Simulation summary

cubic F6Fr2Hg (Fm-3m, #225), neutral F-site vacancy, 36-site supercell by r2SCAN meta-GGA (remark: doubtful: the average over energy may be far from the value at the Fermi level itself, and can even change the other way) -> density of states N(E) averaged over approximately EF ± 0.4 eV 0.614 states/eV per atom
tetragonal Ag2CuS4Sn (I-4, #82), Al substitutional on Sn, site fraction 1/4 by HSE06 hybrid DFT -> density of states N(E) averaged over approximately EF ± 0.4 eV 0.513 states/eV per atom
trigonal AuBiInNi3 (P3m1, #156), neutral Ni-site vacancy (next to 3 Au, 3 Bi, 2 In and 6 Ni), 36-site supercell by r2SCAN+rVV10 -> density of states N(E) averaged over approximately EF ± 0.4 eV 0.537 states/eV per atom
Sc5N4 (R-3m), neutral N vacancy (site 1 of 2), 36-atom cell by r2SCAN meta-GGA -> density of states N(E) averaged over approximately EF ± 0.4 eV 0.371 states/eV per atom
tetragonal Ge2NiPtRh2 (P-4m2, #115) by HSE06 hybrid DFT -> density of states N(E) averaged over approximately EF ± 0.4 eV 0.334 states/eV per atom, formation energy referenced to the F-43m phases of RhPtGe and RhNiGe 12.78 meV atom⁻¹
orthorhombic Fe14GeZn (Cmmm, #65) by vdW-DF-C09 -> density of states N(E) averaged over approximately EF ± 0.4 eV 0.898 states/eV per atom, spin polarization near the Fermi level -8.72 %, largest atomic spin magnetic moment 2.396 μB
tetragonal CrNiP2Sr (I-4m2, #119) by HSE06 hybrid DFT -> density of states N(E) averaged over approximately EF ± 0.4 eV 0.416 states/eV per atom
triclinic Cu3MgZn9 (P-1, #2), neutral Cu-site vacancy (next to 10 Zn), 26-site supercell by r2SCAN meta-GGA -> density of states N(E) averaged over approximately EF ± 0.4 eV 0.248 states/eV per atom
hexagonal BaKMo6Te6 (P-6, #174) by r2SCAN+SOC (remark: doubtful) -> density of states N(E) averaged over approximately EF ± 0.4 eV 0.278 states/eV per atom
tetragonal MgNi2Ta (P4/mmm, #123), Zr substitutional on Ta, site fraction 1/8 by HSE06 hybrid DFT -> density of states N(E) averaged over approximately EF ± 0.4 eV 0.371 states/eV per atom
Ba2IrBiN (P4/mmm) by optB86b-vdW -> density of states N(E) averaged over approximately EF ± 0.4 eV 0.397 states/eV per atom
orthorhombic Hf3N2Ti (Amm2, #38), neutral Hf-site vacancy (site 1 of 2), 24-site supercell by MS1 -> density of states N(E) averaged over approximately EF ± 0.4 eV 0.521 states/eV per atom
rhombohedral Bi3Se4 (R-3m, #166), P substitutional on Se (6-fold site), site fraction 1/16 by PBEsol+D3(BJ) -> density of states N(E) averaged over approximately EF ± 0.4 eV 0.320 states/eV per atom
monoclinic NbSSe2Sn2Te3 (Cm, #8) by r2SCAN+D3(BJ) -> density of states N(E) averaged over approximately EF ± 0.4 eV 0.318 states/eV per atom, formation energy referenced to the C2/m phases of NbSn2S4Se2 and NbSn2Te4Se2 -13.74 meV atom⁻¹
Sr2Ni3AuSb4 (C222) by r2SCAN+SOC -> density of states N(E) averaged over approximately EF ± 0.4 eV 0.487 states/eV per atom
cubic AuInSn (F-43m, #216), neutral He in an interstitial position, 24-site supercell by optB88-vdW (remark: doubtful) -> density of states N(E) averaged over approximately EF ± 0.4 eV 0.332 states/eV per atom
cubic AuBiPd2 (Fm-3m, #225), Sb substitutional on Bi, site fraction 1/8 by vdW-DF3-opt1 -> density of states N(E) averaged over approximately EF ± 0.4 eV 0.379 states/eV per atom
tetragonal AgPt2Zr (I4/mmm, #139), Ga substitutional on Pt, site fraction 1/16 by HSE06 hybrid DFT -> density of states N(E) averaged over approximately EF ± 0.4 eV 0.285 states/eV per atom
ScTiAl6 (P4/mmm), neutral Ti vacancy, 64-atom cell by r2SCAN+D3(BJ)-ATM -> density of states N(E) averaged over approximately EF ± 0.4 eV 0.353 states/eV per atom
orthorhombic Au3Sb (Pmmn, #59) by DFT-LDA -> density of states N(E) averaged over approximately EF ± 0.4 eV 0.332 states/eV per atom
rhombohedral OZr3 (R-3c, #167), Se substitutional on O, site fraction 1/8 by vdW-DF-cx -> density of states N(E) averaged over approximately EF ± 0.4 eV 0.672 states/eV per atom
tetragonal GaOs2W (P4/mmm, #123) by DFT (PBEsol) -> density of states N(E) averaged over approximately EF ± 0.4 eV 0.592 states/eV per atom
tetragonal BiPd6Zr (P4/mmm, #123), neutral Zr-on-Pd antisite (next to 8 Pd and 4 Zr), 32-site supercell by r2SCAN meta-GGA -> density of states N(E) averaged over approximately EF ± 0.4 eV 0.549 states/eV per atom
monoclinic CaO10V4 (Pm, #6) by HSE06 hybrid DFT -> density of states N(E) averaged over approximately EF ± 0.4 eV 0.015 states/eV per atom, largest atomic spin magnetic moment 0.767 μB